Calculated properties

According to QSGW, MgAl2GeO6 (P-3m1) ((0001) in-plane biaxial strain of -1.6%) has a calculated smallest direct gap of 4.455 eV.
At the HSE06 level, Cs2LiRhF6 (P-3m1) shows a calculated smallest direct gap of 4.558 eV.
At the GFN1-xTB (tight binding) level, Si (C2/m) (+2.4% biaxial strain in the (010) plane) shows a calculated smallest direct gap of 0.714 eV. In experiments on Si (Fd-3m), the smallest direct gap is 3.35 eV (298 K, unstrained, E0' transition at zone centre).
At the HSE06 level, BaSrAl4S4Se4 (C222) shows a calculated smallest direct gap of 4.399 eV.
According to MS2, Ba3Pb2Nb4O15 (P3m1) has a calculated smallest direct gap of 3.132 eV.
At the r2SCAN level, Rb2KNaCu2Sb2 (Pm) (constrained to the Rb2KNaCu2As2 lattice) shows a calculated smallest direct gap of 1.458 eV.
According to HSE06, Cs2Hg2Te3 (C2/m) has a calculated smallest direct gap of 0.967 eV.
At the r²SCAN+D3(BJ) level, Rb2TlCl5 (I4mm) shows a calculated smallest direct gap of 2.868 eV.